First-principles data

gaseous Ag(MeCp), name: (methylcyclopentadienyl)silver by ωB97X-D3(BJ) -> shortest center-to-ligand Ag-C distance 2.166 angstrom, longest Ag–C distance from the central atom to a ligand 3.342 angstrom